At the transition-state theory on rev-vdW-DF2 with r2SCAN+rVV10's prefactor level, a single Ru adatom on monolayer WS2 under 1.5% of biaxial tension (remark: the same calculation in r2SCAN+rVV10 missed its lab check on barriers) shows an adatom hop rate per path along the easy diffusion direction at 25 °C of 5.8e-06 s⁻¹, an adatom hop rate per path along the easy diffusion direction at 100 °C of 0.032 s⁻¹, an adatom hop rate per path along the easy diffusion direction at 250 °C of 610 s⁻¹ and an adatom hop rate per path along the easy diffusion direction at 400 °C of 140000 s⁻¹.